Within PBEsol, the band of the S-H stretch of weakly hydrogen-bonded SH bonded to Ge (one mode per cell) at the reacting site after the step S-H* + MoO2Cl2 → S-MoO2Cl* + HCl on Ge(100)-2×1 saturated with one SH and one H per dimer (SH groups aligned on one side of the row) (1.3 nm² cell) (remark: the product may have lower forms) is found to have a bond length averaged over the stretching bonds of 1.366 Å. Within rev-vdW-DF2, the band of the antisymmetric C-H stretch of CH3 bonded to N (the higher in wavenumber of 2 such; 9 modes per cell) at the reacting site after the step Zn-O-H* + Hf(NMe2)4 → Zn-O-Hf(NMe2)3* + HNMe2 (earlier: ZnMe2 binds at O-H and loses Me as CH4, then H2O replaces the grafted group's Me with OH, releasing CH4) on OH-terminated α-cristobalite SiO2(101) with 4.9 single Si-OH groups per nm² (1.6 nm² cell) (remark: the product may have lower forms) is found to have a bond length averaged over the stretching bonds of 1.105 Å. The band of the Si-O stretch of O bonded to two Al and Si (one mode per cell) at the reacting site after the step O-H* + SiPh(OMe)3 → O-SiPh(OMe)2* + MeOH on OH-terminated α-Al2O3(0001) with 15.3 bridging OH nm⁻² (1.4 nm² cell) was studied in rev-vdW-DF2 (remark: the product may have lower forms), where its bond length averaged over the stretching bonds equals 1.625 Å. The band of the symmetric Mo-C stretch of CH bonded to two C and Mo (one mode per cell) at the reacting site after the step aniline → NHPh* + H* (aniline dissociates at a bond to H) on clean Mo(110) (1.1 nm² cell) was studied in PBEsol (remark: the product may have lower forms), where its bond length averaged over the stretching bonds equals 2.308 Å. Within rev-vdW-DF2, the band of the antisymmetric C-H stretch of CH3 bonded to Si (6 modes per cell) at the reacting site after the step O-H* + SiMe3(NMe2) → O-SiMe3* + HNMe2 on hydroxylated bixbyite Y2O3(111), with 3.1 bridging OH per nm² (1.9 nm² cell) (remark: the product may have lower forms) is found to have a bond length averaged over the stretching bonds of 1.105 Å. The band of the symmetric C-H stretch of CH2 bonded to two C (one mode per cell) at the reacting site after the step O-H* + Ru(EtCp)(dmpd) → O-Ru(EtCp)* + Hdmpd (dmpd = 2,4-dimethylpentadienyl) on hydroxylated monoclinic HfO2(-111), with 2.3 terminal OH and 2.3 bridging OH per nm² (1.3 nm² cell) was studied in rev-vdW-DF2 (remark: the product may have lower forms), where its bond length averaged over the stretching bonds equals 1.107 Å. The band of the Si-H stretch of SiH bonded to three Si (the 2nd highest in wavenumber of 3 such; 2 modes per cell) at the reacting site after the step Si-H* + Ir(acac)3 → Si-Ir(acac)2* + Hacac on Si(100)-(2×1), with one H on each dimer atom (1.2 nm² cell) was studied in rev-vdW-DF2 (remark: the product may have lower forms), where its bond length averaged over the stretching bonds equals 1.497 Å. The band of the antisymmetric N-C stretch of CH3 bonded to N (mixed with the rock of CH3 bonded to N; one mode per cell) at the reacting site before the step NMe2* → NMe* + CH3* (earlier: NMe2 is adsorbed alone) on clean Ru(0001) (1.0 nm² cell) was studied in rev-vdW-DF2, where its bond length averaged over the stretching bonds equals 1.469 Å. Within rev-vdW-DF2, the band of the N-H stretch of hydrogen-bonded NH2 bonded to Ga (one mode per cell) at the reacting site after the step N-H* + SiMe3(NMe2) → N-SiMe3* + HNMe2 on (10-10) face of GaN whose topmost Ga atoms each carry one NH2 and whose topmost N atoms each carry one H (1.0 nm² cell) (remark: the product may have lower forms) is found to have a bond length averaged over the stretching bonds of 1.031 Å. Within rev-vdW-DF2, the band of the symmetric C-H stretch of CH3 bonded to N (one mode per cell) at the reacting site after the step O-H* + Hf(NMe2)4 → O-Hf(NMe2)3* + HNMe2 on hydroxylated MgO(111), with 13.1 bridging OH per nm² (0.9 nm² cell) (remark: the product may have lower forms) is found to have a bond length averaged over the stretching bonds of 1.113 Å. Within rev-vdW-DF2, the band of the O-H stretch of OH bonded to Ga (one mode per cell) at the reacting site before the step O-H* + AlMe3 → O-AlMe2* + CH4 on a-InGaZnO4 surface at a coverage of 6.9 OH/nm² (1.2 nm² cell) (remark: one small patch, and a learned potential made the glass) is found to have a bond length averaged over the stretching bonds of 0.973 Å. The band of the Hf-N stretch of NH bonded to Hf and N (mixed with the rock of NH2 bonded to Hf and Si; one mode per cell) at the reacting site after the step N-HfCl3* + N2H4 → N-HfCl2(NHNH2)* + HCl (earlier: HfCl4 binds at N-H and loses Cl as HCl) on β-Si3N4(0001) with 6.0 NH2 and 6.0 NH per nm² (1.5 nm² cell) was studied in rev-vdW-DF2 (remark: the product may have lower forms), where its bond length averaged over the stretching bonds equals 2.154 Å. The band of the Mo-Cl stretch of Cl bonded to Mo (mixed with the motion of the slab's own bonds; one mode per cell) at the reacting site after the step O-H* + MoO2Cl2 → O-MoO2Cl* + HCl on TiN(111), with a full layer of O in the places of the next N, and H on one O in three (0.9 nm² cell) was studied in PBEsol (remark: an idealized termination; the product may have lower forms), where its bond length averaged over the stretching bonds equals 2.239 Å. The band of the antisymmetric Mo-Cl stretch of Cl bonded to Co and Mo (one mode per cell) at the reacting site after the step MoCl5 → MoCl4* + Cl* on clean Co(0001) (0.8 nm² cell) was studied in PBEsol (remark: the product may have lower forms), where its bond length averaged over the stretching bonds equals 2.379 Å. Within r²SCAN+rVV10, the band of the Al-Mo stretch of Mo bonded to three Al, two Cl and two O (mixed with the motion of the slab's own bonds; one mode per cell) at the reacting site after the step MoO2Cl2 → MoO2Cl* + Cl* on clean Al(111) (1.1 nm² cell) (remark: the product may have lower forms) is found to have a bond length averaged over the stretching bonds of 2.596 Å and a Cartesian force constant of the bonded pair projected onto the bond axis of 4.8 eV/Å². The band of the symmetric Si-C stretch of CH3 bonded to Si (mixed with the Al-N stretch of N bonded to three Al and Si; skeletal bend at Al bonded to four N; the higher in wavenumber of 2 such; one mode per cell) at the reacting site after the step SiMe3(NMe2) → SiMe3* + NMe2* on clean AlN(10-10) (0.9 nm² cell) was studied in rev-vdW-DF2 (remark: the product may have lower forms), where its bond length averaged over the stretching bonds equals 1.879 Å. The band of the C-C stretch of CH bonded to two C and Ru (mixed with the bend of CH bonded to two C and Ru; the lower in wavenumber of 2 such; 5 modes per cell) at the reacting site after the step Ru(EtCp)2 → C14H17Ru* + H* (Ru(EtCp)2 dissociates at a C-H bond of an ethyl's CH3) on bare Ir(111) (1.0 nm² cell) was studied in rev-vdW-DF2 (remark: the product may have lower forms), where its bond length averaged over the stretching bonds equals 1.435 Å.